DFT results

Calculations on Bi2IrO5 in C2/c with r2SCAN+rVV10 yield a crystallographic density Dx of 10.42 g/cm3, an energy relative to competing phases of 84 meV/atom and an E_coh per atom of 4.50 eV/atom.
With r2SCAN+rVV10, we obtain for NiAu₄S₃ in C2/m, no. 12 a formation energy of -0.06 eV/atom.
With r2SCAN+U, we obtain for InTi₂RuO₅ in Pmma, no. 51 a cell volume per atom of 13.3 Å3/atom.
Calculations on LaCo₄Ru in Cmmm, no. 65 with r2SCAN yield a formation energy of 0.01 eV/atom.
With r2SCAN+U, we obtain for Cr2Mo4O9 in Pbcn a formation energy of -2.01 eV/atom.
With r2SCAN, we obtain for CuAgGe in Pnma a crystallographic density Dx of 8.52 g/cm3, an E_coh per atom of 3.37 eV/atom and an electronic DOS g(EF) of 0.274 per eV per atom.
With PBEsol, we obtain for TiNb₄Te₂Se₆ in P6₃/mmc, no. 194 (remark: the magnetic order is undecided) a maximum atomic magnetic moment μ_max of 0.19 Bohr magnetons, a μ_0M_s of 0.00 T, a spin polarization ratio at the Fermi energy (absolute value) of 0.00 % and an energy of the lowest non-ferromagnetic order relative to the ferromagnetic state of -2 meV per magnetic atom.
Calculations on CrTa₂O₇ in I4̄m2, no. 119 with r2SCAN (remark: the magnetic order is undecided) yield a net magnetic moment μ of 0.20 μ_B/atom.
Calculations on SrGa₂GeN₄ in I4̄2m, no. 121 with r2SCAN yield a net magnetic moment μ of 0.00 μ_B/atom.
With r2SCAN+U, we obtain for FeScTaO₅ in P2₁/c, no. 14 a formation energy of -3.02 eV/atom.
With r2SCAN, we obtain for Ga5C4 in C2 a cell volume per atom of 15.0 Å3/atom.
With r2SCAN, we obtain for Fe₆ZnAlC₂ in R3̄m, no. 166 a cell volume per atom of 11.2 Å3/atom.
Calculations on Co₂CuGe₃ in P6₃cm, no. 185 with r2SCAN (remark: the magnetic order is undecided) yield a net magnetic moment μ of 0.00 μ_B/atom.
With r2SCAN, we obtain for WNiRu in Ama2, no. 40 a cell volume per atom of 13.3 Å3/atom.
Calculations on ScZn₃ in R3̄m, no. 166 (no spin) with r2SCAN yield a formation energy of -0.34 eV/atom.
Calculations on AgCuFe2Te4 in I-4 with r2SCAN+rVV10 yield a net magnetic moment μ of 0.00 μ_B/atom.
Calculations on Ni₂MnTiO₆ in R3, no. 146 with r2SCAN+U yield an energy lowering from the most stable collinear to a spiral spin structure of 0.0 meV per magnetic atom, a spin-spiral rotation angle per unit length of 0 ° per nm, a deviation from collinearity of the nearest mutually rotated spins in the spin spiral of 0.00 deg and a share of the cost of twisting the spins removed by exchange frustration of 0.00 %.
Calculations on Ni₇Mn₈O₂₄ in P3, no. 143 with HSE06 yield a net magnetic moment μ of 0.15 μ_B/atom.
With r2SCAN, we obtain for the B₆P (0001) surface in R3̄m, no. 166 (remark: may be polar) a surface energy γ of 3.40 J/m^2.
Calculations on SbO₂ in R3m, no. 160 with r2SCAN yield a crystallographic density Dx of 5.15 g/cm3, an energy relative to competing phases of 145 meV/atom and an E_coh per atom of 4.10 eV/atom. Experiment gives SbO2 (cervantite, Pna21) a density of 6.59 g/cm³. Experiment gives SbO2 (phase not stated) a cohesive energy of 4.1853 eV per atom (0 K).
With r2SCAN+rVV10, we obtain for Zn₂TiTe₄ in P3̄m1, no. 164 a cell volume per atom of 28.5 Å3/atom.
With r2SCAN+rVV10, we obtain for BiP₂O₆F in P2₁/c, no. 14 a theoretical Eg (direct) of 5.21 eV.
With r2SCAN+U+rVV10, we obtain for Mn₂WO₇ in P2₁/c, no. 14 a cell volume per atom of 10.1 Å3/atom.
Calculations on Fe2Ru3RhSn2 in Amm2 with r2SCAN yield a cell volume per atom of 15.2 Å3/atom.
With r2SCAN, we obtain for La₂Mg₃N₄ in P6₃/mmc, no. 194 a net magnetic moment μ of 0.00 μ_B/atom.
Calculations on Ti2FeRh2Sn2 in P-4m2 with r2SCAN yield a net magnetic moment μ of 0.00 μ_B/atom.
Calculations on Cr7N in C2/m with r2SCAN yield a cell volume per atom of 12.4 Å3/atom.
Calculations on SrBiCdFeO₆ in R3, no. 146 with r2SCAN+U yield a theoretical energy band gap of 0.93 eV.
Calculations on GeTaSe₄ in C2/m, no. 12 with r2SCAN+rVV10 yield a formation energy of -0.52 eV/atom.
With HSE06, we obtain for K₂Ag₄CdF₁₆ in P422, no. 89 a net magnetic moment μ of 0.00 μ_B/atom.
Calculations on BaAg₄O₃ in P1̄, no. 2 with r2SCAN yield a crystallographic density Dx of 7.48 g/cm3, an energy relative to competing phases of 29 meV/atom, an E_coh per atom of 3.60 eV/atom and an electronic DOS g(EF) of 0.13 per eV per atom.
With r2SCAN, we obtain for Mg2CoO4 in Fd-3m a maximum atomic magnetic moment μ_max of 3.02 Bohr magnetons, a μ_0M_s of 0.00 T and an energy of the lowest non-ferromagnetic order relative to the ferromagnetic state of -58 meV per magnetic atom.